Calculated properties

ZrMoZn4 in No. 216, neutral v_Zn, 24-atom supercell, elemental reference states by r²SCAN => formation energy 2.06 eV